[r2SCAN] Sr2Ir3Zn9 (space group C2/c): Sr-4d N(EF) per eV per Sr atom = 0.64, Ir-5d N(EF) per eV per Ir atom = 0.53, Zn-3d N(EF) per eV per Zn atom = 0.012